DFT results

Be17Ta2 in R-3m, neutral Be vacancy (12-fold site), 38-atom cell by HISS -> density of electronic states g(E) within roughly 0.4 eV on either side of the Fermi level 0.151 states/eV per atom